Computed values

Crystal	Case	Method	Surface preparation energy (distortion to the adsorption geometry) [eV]	Molecular deformation energy on adsorption [eV]	Interaction energy between the distorted adsorbate and distorted surface [eV]	Nonlocal dispersion component of E_ads [eV]
SiH3(NiPr2) adsorbed on silanol-terminated α-quartz SiO2(0001), 9.7 geminal Si–OH nm⁻²	molecularly adsorbed at 0.70 per nm²	r2SCAN+rVV10	0.37	0.09	-1.16	-0.41